DFT results

compound & symmetry & case & experiment & theory & result \\
\hline
Ba2Pd9Sb3 & C2/c, #15 & - & - & DFT-r2SCAN & ρ_calc 9.30 g/cc; energy above the convex hull of competing phases 30 meV/atom; cohesive energy 4.09 eV/atom; total DOS at the Fermi energy 0.47 per eV per atom \\
CuGeAsTe & R3m, #160 & - & - & r²SCAN+rVV10 & ρ_calc 5.80 g/cc; energy above the convex hull of competing phases 49 meV/atom; cohesive energy 3.47 eV/atom; total DOS at the Fermi energy 0.25 per eV per atom \\
Y5Tl2Te2 & Cmce, #64 & - & - & DFT-r2SCAN & ρ_calc 7.14 g/cc; energy above the convex hull of competing phases 3 meV/atom; cohesive energy 4.23 eV/atom; total DOS at the Fermi energy 0.41 per eV per atom \\
Cu4O(AsO4)2 & P2_1/c, #14 & - & - & DFT-r2SCAN & ρ_calc 5.18 g/cc; cohesive energy 4.13 eV/atom \\
In4C3 & R-3m, #166 & NM calculation & - & DFT-r2SCAN & ρ_calc 6.93 g/cc; cohesive energy 3.75 eV/atom; total DOS at the Fermi energy 0.01 per eV per atom \\
Fe5Al6 & Immm, #71 & - & - & DFT-r2SCAN & ρ_calc 5.03 g/cc; energy above the convex hull of competing phases 48 meV/atom; cohesive energy 4.29 eV/atom; total DOS at the Fermi energy 0.40 per eV per atom \\
Pt45Zn10Sb5N & P4/m, #83 & NM calculation & - & DFT-r2SCAN & ρ_calc 17.90 g/cc; cohesive energy 4.99 eV/atom; total DOS at the Fermi energy 0.589 per eV per atom \\
Y16Zr15SnO56 & R-3m & - & - & DFT-r2SCAN & ρ_calc 5.48 g/cc; energy above the convex hull of competing phases 52 meV/atom; cohesive energy 7.27 eV/atom \\
Ni5GeAs & P6_3cm, #185 & - & - & DFT-r2SCAN & ρ_calc 9.03 g/cc; energy above the convex hull of competing phases 25 meV/atom; cohesive energy 4.51 eV/atom; total DOS at the Fermi energy 0.67 per eV per atom \\
Ag7NiSb8S8 & P1, #1 & - & - & r²SCAN+rVV10 & ρ_calc 5.52 g/cc; energy above the convex hull of competing phases 101 meV/atom; cohesive energy 3.19 eV/atom \\
Ta3Se4 & R-3, #148 & - & - & r²SCAN+rVV10 & ρ_calc 8.92 g/cc; energy above the convex hull of competing phases 111 meV/atom; cohesive energy 5.85 eV/atom; total DOS at the Fermi energy 0.52 per eV per atom \\
Ca2Au3Sb & Pmm2 & - & - & DFT-r2SCAN & ρ_calc 9.43 g/cc; energy above the convex hull of competing phases 50 meV/atom; cohesive energy 3.62 eV/atom; total DOS at the Fermi energy 0.35 per eV per atom \\
Y30Zr6PN35 & Cm, #8 & NM calculation & - & DFT-r2SCAN & ρ_calc 6.03 g/cc; cohesive energy 6.51 eV/atom; total DOS at the Fermi energy 0.134 per eV per atom \\
AuCd5 & P-62m & - & - & DFT-r2SCAN & ρ_calc 10.35 g/cc; energy above the convex hull of competing phases 34 meV/atom; cohesive energy 1.54 eV/atom; total DOS at the Fermi energy 0.26 per eV per atom \\
Ca2Ir2Ga & Immm, #71 & - & - & r²SCAN+rVV10 & ρ_calc 8.81 g/cc; energy above the convex hull of competing phases -17 meV/atom; cohesive energy 5.13 eV/atom; total DOS at the Fermi energy 0.33 per eV per atom \\
Li3Ni5O10 & P1, #1 & - & - & r²SCAN+U & ρ_calc 4.76 g/cc; energy above the convex hull of competing phases 40 meV/atom \\
MgBiSb & P4/nmm & - & - & r²SCAN+rVV10 & ρ_calc 6.72 g/cc; energy above the convex hull of competing phases 349 meV/atom; cohesive energy 2.31 eV/atom; total DOS at the Fermi energy 0.33 per eV per atom \\
Sr2PdTl3 & Cm, #8 & - & - & DFT-r2SCAN & ρ_calc 8.66 g/cc; energy above the convex hull of competing phases 8 meV/atom; cohesive energy 2.83 eV/atom; total DOS at the Fermi energy 0.34 per eV per atom \\
aluminum diboride (AlB2) & P6/mmm, #191 & - & density = 3.172 g/cm³ & DFT-r2SCAN & ρ_calc 3.18 g/cc; energy above the convex hull of competing phases 18 meV/atom; cohesive energy 5.37 eV/atom; total DOS at the Fermi energy 0.12 per eV per atom \\
Cd2GeSe4 & I-4 & - & - & r²SCAN+rVV10 & ρ_calc 5.51 g/cc; energy above the convex hull of competing phases -4 meV/atom; cohesive energy 3.06 eV/atom \\
ZrAuIn & F-43m, #216 & - & - & r²SCAN+rVV10 & ρ_calc 10.01 g/cc; energy above the convex hull of competing phases -53 meV/atom; cohesive energy 4.75 eV/atom \\
CrSeCl & Pmmn & - & - & r²SCAN+rVV10 & ρ_calc 4.31 g/cc; energy above the convex hull of competing phases 21 meV/atom; cohesive energy 3.75 eV/atom \\
Ta4Ni3 & P6/mmm, #191 & - & - & DFT-r2SCAN & ρ_calc 14.66 g/cc; energy above the convex hull of competing phases 62 meV/atom; cohesive energy 6.75 eV/atom; total DOS at the Fermi energy 0.90 per eV per atom \\
rhombohedral bismuth ferrite & - & - & density = 8.31 g/cm³ (polycrystal, pycnometer) & r²SCAN+U & ρ_calc 8.29 g/cc; energy above the convex hull of competing phases 4 meV/atom \\